Simulation summary

We ran PBEsol on the band of the bend of SiH bonded to three Si (4 modes per cell) at the reacting site before the step BH3(g) + H* → BH2* + H2(g) (at a surface Si atom) on (2×1) phase of H-covered Si(001) (simulation cell of 2.4 nm²) (remark: not checked against measurements) and found that its out-of-plane IR intensity per cell is 0.3 km/mol.